Computed values

According to r2SCAN, La_Rh at the ISF on the (111) plane in elemental rhodium (Rh) (space group Fm$\bar{3}$m, cubic) (remark: this method missed its lab check) has a change in fault energy per 1% of sites, estimated for a dilute random solid solution of -22.4 mJ/m².
According to r2SCAN, Cu-site Nb at the (111) ESF in copper (Cu) (space group Fm$\bar{3}$m, cubic) (remark: this method missed its lab check) has a change in fault energy per 1% of sites, estimated for a dilute random solid solution of 0.4 mJ/m².
At the r2SCAN (VASP) level, Re_Ru at the ISF on the (111) plane in elemental ruthenium (Ru) (space group Fm$\bar{3}$m, cubic) (remark: this method missed its lab check) shows a change in fault energy per 1% of sites, estimated for a dilute random solid solution of -4.0 mJ/m².